Computed values

r²SCAN gives an In atom (bonded to 5 O; 3.33 Å from the defect) at interstitial H (charge -1; as a hydroxyl; nearest metals Ga at 2.5 Å, Zn at 2.5 Å, Ga at 2.9 Å, Zn at 2.9 Å and Zn at 3.2 Å) in low-density a-InGaZnO₄ (ρ = 4.75 g/cm³) (remark: not checked against measurements; a learned potential made the glass; metals trap two of the electrons, and in HSE06 such forms are almost never as stable as charge +1; includes a lasting rearrangement of the glass; without the cell's charged background, about 0.2 eV higher per unit of positive charge; with the core hole its sign may differ) an In 1s binding energy shift without final-state effects, relative to the In average in the defect-free film of 0.17 eV and an initial-state In 1s core-level shift (CLS) from the same atom's binding energy in the pristine structure of 0.15 eV.

HSE06-D3(BJ)//r2SCAN+rVV10 predicts that the reaction Ru(chd)(CO)3 → Ru(chd)(CO)2* + CO (Ru(chd)(CO)3 = tricarbonyl(1,3-cyclohexadiene)ruthenium) at a full inhibitor layer of (dimethylamino)trimethylsilane (bound by SiMe3(NMe2) + H* → SiC3H9* + C2H7N; 0.7 per nm²) on methylated amorphous SiO₂ as a model for SiOCH, with 2.8 Si–CH₃ nm⁻² and 1.4 OH nm⁻² (1.45 nm² cell) (remark: not checked against measurements; a product has no bond to the surface, and might desorb; one patch of a glass that a learned potential made; the slab may have a lower form) has a reaction energy before product desorption, relative to the separated reactants of 1.00 eV and an energy of the separated products relative to the separated reactants of 1.22 eV.